{"formula": "Ti₃SnC₂", "sg": "#160", "xc": "PBEsol", "electrical resistivity due to phonon scattering at 300 K along the least resistive direction [uOhm cm]": 9.24, "resistivity anisotropy ρ_max/ρ_min": 1.81, "ρ_ph(77 K) from Ziman's resistivity formula [uOhm cm]": 0.89, "temperature coefficient of the phonon-limited resistivity at 300 K [% per K]": 0.45, "τ_Drude(300 K) [fs]": 29.1, "ħω_p (PBEsol) [eV]": 3.94}
{"formula": "ordered BaCd₀.₅Zn₀.₅", "sg": "#225", "xc": "PBEsol", "electrical resistivity due to phonon scattering at 300 K along the least resistive direction [uOhm cm]": 25.23, "resistivity anisotropy ρ_max/ρ_min": 1.00, "ρ_ph(77 K) from Ziman's resistivity formula [uOhm cm]": 5.74, "temperature coefficient of the phonon-limited resistivity at 300 K [% per K]": 0.339, "τ_Drude(300 K) [fs]": 8.4, "ħω_p (PBEsol) [eV]": 4.81}
{"formula": "ThAuSi", "sg": "#187", "xc": "PBEsol", "electrical resistivity due to phonon scattering at 300 K along the least resistive direction [uOhm cm]": 78.22, "resistivity anisotropy ρ_max/ρ_min": 1.28, "ρ_ph(77 K) from Ziman's resistivity formula [uOhm cm]": 19.40, "temperature coefficient of the phonon-limited resistivity at 300 K [% per K]": 0.35, "τ_Drude(300 K) [fs]": 4.2, "ħω_p (PBEsol) [eV]": 3.56}
{"formula": "CaNi₂Ge₂", "sg": "#139", "xc": "PBEsol", "electrical resistivity due to phonon scattering at 300 K along the least resistive direction [uOhm cm]": 15.68, "resistivity anisotropy ρ_max/ρ_min": 1.19, "ρ_ph(77 K) from Ziman's resistivity formula [uOhm cm]": 3.16, "temperature coefficient of the phonon-limited resistivity at 300 K [% per K]": 0.36, "τ_Drude(300 K) [fs]": 9.9, "ħω_p (PBEsol) [eV]": 5.30}
{"formula": "BaCo₂In₆Ga₃", "sg": "#191", "xc": "PBEsol", "electrical resistivity due to phonon scattering at 300 K along the least resistive direction [uOhm cm]": 16.09, "resistivity anisotropy ρ_max/ρ_min": 1.44, "ρ_ph(77 K) from Ziman's resistivity formula [uOhm cm]": 3.74, "temperature coefficient of the phonon-limited resistivity at 300 K [% per K]": 0.352, "τ_Drude(300 K) [fs]": 26.8, "ħω_p (PBEsol) [eV]": 3.01}
{"formula": "CaRu2P2", "sg": "I4/mmm", "xc": "r2SCAN", "electrical resistivity due to phonon scattering at 300 K along the least resistive direction [uOhm cm]": 16.57, "resistivity anisotropy ρ_max/ρ_min": 1.32, "phonon contribution to the resistivity at 77 K (Ziman formula, r2SCAN meta-GGA) [uOhm cm]": 2.86, "phonon-limited (1/ρ)(dρ/dT) at T = 300 K from r2SCAN [% per K]": 0.379, "r2SCAN Drude scattering time τ at 300 K [fs]": 14.1, "ħω_p (r²SCAN) [eV]": 4.20}
{"formula": "D022 VNi3", "sg": "I4/mmm", "xc": "PBEsol", "electrical resistivity due to phonon scattering at 300 K along the least resistive direction [uOhm cm]": 13.48, "resistivity anisotropy ρ_max/ρ_min": 1.04, "ρ_ph(77 K) from Ziman's resistivity formula [uOhm cm]": 1.29, "temperature coefficient of the phonon-limited resistivity at 300 K [% per K]": 0.39, "τ_Drude(300 K) [fs]": 23.8, "ħω_p (PBEsol) [eV]": 3.86}
{"formula": "Li₄IrGe", "sg": "#71", "xc": "r2SCAN", "electrical resistivity due to phonon scattering at 300 K along the least resistive direction [uOhm cm]": 7.28, "resistivity anisotropy ρ_max/ρ_min": 5.22, "phonon contribution to the resistivity at 77 K (Ziman formula, r2SCAN meta-GGA) [uOhm cm]": 2.10, "phonon-limited (1/ρ)(dρ/dT) at T = 300 K from r2SCAN [% per K]": 0.385, "r2SCAN Drude scattering time τ at 300 K [fs]": 13.8, "ħω_p (r²SCAN) [eV]": 4.83}
{"formula": "NaCl-type LaSe", "xc": "PBEsol", "electrical resistivity due to phonon scattering at 300 K along the least resistive direction [uOhm cm]": 17.37, "resistivity anisotropy ρ_max/ρ_min": 1.00, "ρ_ph(77 K) from Ziman's resistivity formula [uOhm cm]": 3.36, "temperature coefficient of the phonon-limited resistivity at 300 K [% per K]": 0.35, "τ_Drude(300 K) [fs]": 9.3, "ħω_p (PBEsol) [eV]": 5.50}
{"formula": "BaAuSi", "sg": "#187", "xc": "PBEsol", "electrical resistivity due to phonon scattering at 300 K along the least resistive direction [uOhm cm]": 29.92, "resistivity anisotropy ρ_max/ρ_min": 10.37, "ρ_ph(77 K) from Ziman's resistivity formula [uOhm cm]": 7.93, "temperature coefficient of the phonon-limited resistivity at 300 K [% per K]": 0.35, "τ_Drude(300 K) [fs]": 5.9, "ħω_p (PBEsol) [eV]": 4.39}
{"formula": "KSr₂Cu₂", "sg": "#187", "xc": "r2SCAN", "electrical resistivity due to phonon scattering at 300 K along the least resistive direction [uOhm cm]": 8.08, "resistivity anisotropy ρ_max/ρ_min": 1.23, "phonon contribution to the resistivity at 77 K (Ziman formula, r2SCAN meta-GGA) [uOhm cm]": 1.72, "phonon-limited (1/ρ)(dρ/dT) at T = 300 K from r2SCAN [% per K]": 0.35, "r2SCAN Drude scattering time τ at 300 K [fs]": 35.2, "ħω_p (r²SCAN) [eV]": 4.01}
{"formula": "Ni₃Zn₅", "sg": "#123", "xc": "r2SCAN", "electrical resistivity due to phonon scattering at 300 K along the least resistive direction [uOhm cm]": 5.34, "resistivity anisotropy ρ_max/ρ_min": 1.56, "phonon contribution to the resistivity at 77 K (Ziman formula, r2SCAN meta-GGA) [uOhm cm]": 1.11, "phonon-limited (1/ρ)(dρ/dT) at T = 300 K from r2SCAN [% per K]": 0.36, "r2SCAN Drude scattering time τ at 300 K [fs]": 18.9, "ħω_p (r²SCAN) [eV]": 6.07}
{"formula": "1T-TiTe₂", "xc": "PBEsol", "electrical resistivity due to phonon scattering at 300 K along the least resistive direction [uOhm cm]": 35.70, "resistivity anisotropy ρ_max/ρ_min": 1.87, "ρ_ph(77 K) from Ziman's resistivity formula [uOhm cm]": 6.78, "temperature coefficient of the phonon-limited resistivity at 300 K [% per K]": 0.36, "τ_Drude(300 K) [fs]": 9.5, "ħω_p (PBEsol) [eV]": 3.49}
{"formula": "Ni₃HgSnS₂", "sg": "#166", "xc": "PBEsol", "electrical resistivity due to phonon scattering at 300 K along the least resistive direction [uOhm cm]": 35.81, "resistivity anisotropy ρ_max/ρ_min": 2.29, "resistivity of a square wire of width 8 nm at 300 K [uOhm cm]": 72.3}
{"formula": "CoRhAl₂", "sg": "#225", "xc": "PBEsol", "electrical resistivity due to phonon scattering at 300 K along the least resistive direction [uOhm cm]": 4.38, "resistivity anisotropy ρ_max/ρ_min": 1.00, "ρ_ph(77 K) from Ziman's resistivity formula [uOhm cm]": 0.44, "temperature coefficient of the phonon-limited resistivity at 300 K [% per K]": 0.40, "τ_Drude(300 K) [fs]": 57.2, "ħω_p (PBEsol) [eV]": 4.42}
{"formula": "Th₃Be₂Si₃H", "sg": "#189", "xc": "PBEsol", "electrical resistivity due to phonon scattering at 300 K along the least resistive direction [uOhm cm]": 56.23, "resistivity anisotropy ρ_max/ρ_min": 1.82, "ρ_ph(77 K) from Ziman's resistivity formula [uOhm cm]": 7.71, "temperature coefficient of the phonon-limited resistivity at 300 K [% per K]": 0.399, "τ_Drude(300 K) [fs]": 14.1, "ħω_p (PBEsol) [eV]": 2.29}
{"formula": "TiSb₂", "sg": "#140", "xc": "PBEsol", "electrical resistivity due to phonon scattering at 300 K along the least resistive direction [uOhm cm]": 33.69, "resistivity anisotropy ρ_max/ρ_min": 1.54, "ρ_ph(77 K) from Ziman's resistivity formula [uOhm cm]": 6.85, "temperature coefficient of the phonon-limited resistivity at 300 K [% per K]": 0.37, "τ_Drude(300 K) [fs]": 42.3, "ħω_p (PBEsol) [eV]": 1.62}
{"formula": "SrMg4Ge", "sg": "Cmcm", "xc": "r2SCAN", "electrical resistivity due to phonon scattering at 300 K along the least resistive direction [uOhm cm]": 10.84, "resistivity anisotropy ρ_max/ρ_min": 17.02, "phonon contribution to the resistivity at 77 K (Ziman formula, r2SCAN meta-GGA) [uOhm cm]": 2.77, "phonon-limited (1/ρ)(dρ/dT) at T = 300 K from r2SCAN [% per K]": 0.367, "r2SCAN Drude scattering time τ at 300 K [fs]": 18.9, "ħω_p (r²SCAN) [eV]": 3.74}
{"formula": "K₃H", "sg": "#164", "xc": "PBEsol", "electrical resistivity due to phonon scattering at 300 K along the least resistive direction [uOhm cm]": 7.51, "resistivity anisotropy ρ_max/ρ_min": 115.96, "ρ_ph(77 K) from Ziman's resistivity formula [uOhm cm]": 1.71, "temperature coefficient of the phonon-limited resistivity at 300 K [% per K]": 0.41, "τ_Drude(300 K) [fs]": 50.6, "ħω_p (PBEsol) [eV]": 2.93}
{"formula": "fcc PdH", "xc": "PBEsol", "electrical resistivity due to phonon scattering at 300 K along the least resistive direction [uOhm cm]": 46.28, "resistivity anisotropy ρ_max/ρ_min": 1.00, "ρ_ph(77 K) from Ziman's resistivity formula [uOhm cm]": 5.09, "temperature coefficient of the phonon-limited resistivity at 300 K [% per K]": 0.40, "τ_Drude(300 K) [fs]": 2.3, "ħω_p (PBEsol) [eV]": 6.72}
{"formula": "LaCu₂Ge₂", "sg": "#139", "xc": "PBEsol", "electrical resistivity due to phonon scattering at 300 K along the least resistive direction [uOhm cm]": 11.89, "resistivity anisotropy ρ_max/ρ_min": 1.28, "resistivity of a square wire of width 8 nm at 300 K [uOhm cm]": 24.8}
{"formula": "Ni2GaAl", "sg": "Fm-3m", "xc": "PBEsol", "electrical resistivity due to phonon scattering at 300 K along the least resistive direction [uOhm cm]": 7.61, "resistivity anisotropy ρ_max/ρ_min": 1.00, "ρ_ph(77 K) from Ziman's resistivity formula [uOhm cm]": 1.27, "temperature coefficient of the phonon-limited resistivity at 300 K [% per K]": 0.36, "τ_Drude(300 K) [fs]": 12.2, "ħω_p (PBEsol) [eV]": 7.26}
{"formula": "Yb₂CdPb", "sg": "#123", "xc": "PBEsol", "electrical resistivity due to phonon scattering at 300 K along the least resistive direction [uOhm cm]": 14.05, "resistivity anisotropy ρ_max/ρ_min": 1.44, "ρ_ph(77 K) from Ziman's resistivity formula [uOhm cm]": 3.56, "temperature coefficient of the phonon-limited resistivity at 300 K [% per K]": 0.339, "τ_Drude(300 K) [fs]": 18.7, "ħω_p (PBEsol) [eV]": 4.09}
{"formula": "Ca₂Ni₂GaC", "sg": "#71", "xc": "r2SCAN", "electrical resistivity due to phonon scattering at 300 K along the least resistive direction [uOhm cm]": 7.41}